Computed values

Formula  Symmetry  Case  Theory  Heat of formation [eV/atom]
cubic caesium magnesium fluoride  #221  initially P4/mbm  r2SCAN  -3.46